DFT results

| Crystal | Symmetry | Functional | Result |
|---|---|---|---|
| RaSbO2At | Cmcm | r2SCAN+rVV10 | effective mass of electrons 0.74 m_0 |
| cubic NbFeIrGa | F-43m | r²SCAN | N(EF) with SOC 0.33 per eV per atom |
| ZrGa | Cmcm | r²SCAN | ΔHf -0.7 eV per atom |
| TlPuSbO6 | Cm | r2SCAN shifted to the HSE06 gap | static index of refraction (electronic only) 2.10; optical permittivity ε_opt 4.42; RI at 589 nm 2.25; birefringence Δn at long wavelengths 0.091; birefringence (λ = 589 nm) 0.126; threshold energy for direct absorption of 1 per micrometer 2.26 eV |
| orthorhombic RbMgAlH6 | Imma | r2SCAN shifted to the HSE06 gap | threshold energy for direct absorption of 1 per micrometer 5.15 eV; calculated optical absorption onset relative to Eg 0.95 eV; threshold energy for direct absorption of 10 per micrometer 5.40 eV; direct-transition absorption coefficient α(589 nm) 0.00 per μm; photovoltaic efficiency limit of a 0.5 μm film from direct optical transitions 0.0 % |
| tetragonal PdCu2Zn5 | I4/mmm | r²SCAN | ΔHf -0.2 eV per atom |
| hexagonal Y3ZnAl3Si2 | P-62m | r²SCAN | avg. Im ε_inter for λ from 800 to 2500 nm 26 |
| tetragonal BaPd2SnAs | P4/nmm | r²SCAN | L* value 78; a* (CIELAB colour) 2; CIE b* 35; colour coordinate C* (CIELAB) 35 |